Calculated properties

compound & case & functional & remark & result \\
\hline
SiO$_2$ on 4H-SiC(0001) and (000-1) (model 2) & mean line of the regular Si atoms inside the amorphous SiO2 in a stack & r2SCAN ΔSCF on HSE06 geometries & one small model of the interface; includes this model's interface dipole & binding energy of the silicon 2p core level from the top of the 4H-SiC valence band, calibrated using one experimental line 102.28 eV \\
HfO$_2$/nitrided SiO$_2$/Si(001) & mean line of the regular Si atoms inside the amorphous SiO2 on the channel's upper face in a stack & r2SCAN ΔSCF on HSE06 geometries & one small model of the interface; includes this model's interface dipole & Si 2p core-electron binding energy (CEBE) from the Si VBM, with one-line calibration to experiment 103.01 eV \\